DFT results

DFT (LDA) run on NaCdAs (P-6m2) finished: incompressibility = 36 GPa
DFT (r2SCAN) run on HfZrPt2Ga4 (Amm2), at 16 GPa finished: lowest zone-centre optic mode frequency (negative when imaginary) = 89.26 cm⁻¹
DFT-PBEsol run on CsNaS (P-6m2) finished: me* = 0.29 m_0
DFT-PBEsol run on AgHfPO5 (C2/c) finished: volume per atom = 13.2 A^3/atom